RuCp2 adsorbed on β-Si3N4(0001) with 6.0 F and 6.0 NH per nm², intact molecule, surface coverage 0.67 nm^-2; r2SCAN+rVV10; shortest non-bonded adsorbate H to surface H distance: 2.05 Å; largest change in Ru-C bond length on adsorption: -0.014 Å
Ti(NMe2)4 adsorbed on Si(111), with one H on each top Si atom, intact molecule, surface coverage 0.87 nm^-2; r2SCAN+rVV10; shortest non-bonded adsorbate H to surface H distance: 2.26 Å; largest change in Ti-N bond length on adsorption: 0.016 Å
HexSH adsorbed on amorphous SiO2 with 4.1 Si-CH3 per nm², intact molecule, surface coverage 0.69 nm^-2; r2SCAN+rVV10 (remark: one small patch, and a learned potential made the glass); shortest non-bonded adsorbate H to surface H distance: 2.09 Å